First-principles data

bare RuO2(110), ordered monolayer of the alcohol C4H10O (R-OH → RO* + H*, R = butyl, H* on a surface anion), 5.1 molecules per nm², 2 per cell by optB88-vdW on rev-vdW-DF2 geometries (remark: not checked against measurements; r2SCAN+rVV10's magnetism here may be an artefact; protons moved, so the layer isn't quite the equation's product; without spin, though the layer may be magnetic) → reaction energy per molecule relative to the uncoated surface and gas-phase molecules (negative = favorable) -1.94 eV
the reaction Al(CH3)3* → Al(CH3)2* + CH3* on Al-terminated RuAl(100) precovered with 1.9 chd per nm², 1.61 nm² cell, chd: 1,3-cyclohexadiene by optB88-vdW//rev-vdW-DF2 (remark: the same calculation in rev-vdW-DF2 missed its lab check on clean surfaces' barriers) → activation energy (E$_a$) relative to the adsorbed reactant state 0.83 eV, transition-state level on the energy profile, with the gas-phase reactant as zero -0.73 eV
In-Ga-Zn oxide (amorphous, 2:3:1 metal atomic ratio), Ga atom (bonded to 5 O at 1.83 to 2.22 Å), melt-quench model no. 3, without defects by LAK on r2SCAN geometries (remark: such values missed their lab check; a learned potential made the glass) → C_Q(⁷¹Ga) -18.7 MHz
am-Ga$_2$O$_3$, O atom (bonded to 3 Ga; 2.84 Å from the defect) at interstitial H (charge -1; as a hydroxyl; nearest metals Ga at 2.4 Å, Ga at 2.6 Å, Ga at 2.6 Å, Ga at 2.7 Å and Ga at 2.8 Å) by r²SCAN (remark: such values missed their lab check; a learned potential made the glass; metals trap two of the electrons; includes a lasting rearrangement of the glass) → ¹⁷O QCC (C_Q) 5.90 MHz, asymmetry parameter η of the electric field gradient tensor 0.64
diamond (C), substitutional magnesium neighboring substitutional arsenic, charge 0, spin 1/2, about C3v symmetry, nucleus: C with 4 C at 1.49 to 1.55 Å, 4.84 Å from the atom with the most spin, mean of 3 alike by DD-PBE0 on HSE06 geometries → isotropic HFCC for ¹³C 5.18 MHz, ¹³C anisotropic hyperfine parameter b (A∥ = a + 2b) 0.91 MHz, site spin magnetisation (Voronoi-cell integration) 0.007 electrons
ferroelectric orthorhombic (Pca2_1) Hf$_{0.5}$Zr$_{0.5}$O$_2$(111) sandwiched between short-circuited Pt(111) electrodes, 6 cation planes thick, ordered alloy, fcc Pt strained to fit the film, abrupt single-domain model, polarization counted from cubic fluorite, with La in place of all the outermost cations and 1/2 O removed for each outermost cation at its top interface, polarized toward the top interface, at the interface that the polarization points away from by r2SCAN+rVV10 (remark: not checked against measurements; an electrode reconstructed) → film–electrode spacing, measured from the outermost cations to the first electrode plane 3.02 Å, interface-plane rumpling on the electrode side 0.18 Å, net Bader charge on the half of the electrode adjacent to the interface 0.58 e/nm², mean Bader charge on the outermost oxygen atoms of the film -1.20 e, maximum protrusion of film oxygen beyond the film's outermost cations 1.10 Å
the reaction HCOOH* → HCOO* + H* on Rh(211) precovered with 2.8 CH2CHCH2 per nm², 1.07 nm² cell by rev-vdW-DF2 → length of the breaking O-H bond in the transition state 1.44 Å, absolute value of the transition-state imaginary frequency, frozen slab 632 cm^-1, net Bader charge of the adsorbate at the transition state -0.36 e, ZPE correction to the forward barrier -0.19 eV
diamond cubic Si (Fd-3m), B on Si's site next to Se on Si's site, net spin 0 μB at charge +1 and 1 μB at charge 0 by DD-r2SCAN → ΔQ (+1/0) 0.45 amu^½ Å, largest single-atom relaxation between charge states +1 and 0 0.02 Å
reaction Ni(CH2CHCH2)(Cp)* + H* → Ni(CH2CHCH2)* + CpH* on Ni/Si-terminated NiSi(111) precovered with 2.6 H per nm², periodic surface cell of 1.16 square nanometres by rev-vdW-DF2 (remark: this method missed its lab check on clean surfaces' barriers; the layer rearranges into a higher form than its reference, and a lower one may exist; DFT didn't follow the whole path) → activation energy relative to the separately adsorbed reactants 0.91 eV
amorphous In-Zn oxide (In:Zn = 1:5), O atom (neighbours Zn at 1.93 Å (which has 3 O), Zn at 1.94 Å (4 O), Zn at 2.01 Å (4 O), Zn at 2.13 Å (4 O); 1.95 Å from the defect) at an O vacancy (charge +2; the missing O was bonded to 4 Zn; nearest metals Zn at 2.1 Å, Zn at 2.4 Å, Zn at 2.5 Å, Zn at 3.1 Å and Zn at 3.2 Å), 1 eV broadening, energy scale calibrated to ZnO's measured peak by r2SCAN with half a core hole (remark: such values missed their lab check; a learned potential made the glass; includes a lasting rearrangement of the glass) → oxygen K-edge photoabsorption onset (defined by σ reaching 0.25 Mb) 531.87 eV, centre of gravity of the oxygen K-edge X-ray absorption spectrum over 528–548 eV 538.73 eV, energy of the 1st of 2 peaks in the oxygen K-edge X-ray absorption spectrum 536.0 eV, O K-edge XAS peak position (peak 2 of 2) 544.2 eV
C-site N near the boundary between SiO$_2$ and polar-face 4H-SiC, in 4H-SiC, 3.9 Å from Si-face SiO$_2$/4H-SiC(0001) interface 1, site coordinated by 4 Si by HSE (remark: one site in one model) → net magnetic moment (spin only) in charge state -1 0.00 μ_B, closest-neighbor bond length of the N atom, to Si, charge state -1 1.791 Å, intrinsic atomic orbital (IAO) partial charge of N in charge state -1 -1.04 e
clean GaP(110), etch step HCl(g) → Cl (on 1 Ga) + H (on 1 P) (HCl splitting its H-Cl bond, starting over Ga and P), in-plane supercell area: 1.25 nm2 by r2SCAN+rVV10 → ZPE contribution to the adsorption energy of the unreacted adsorbed state 0.04 eV, difference in zero-point vibrational energy between the product and the separated reactants 0.07 eV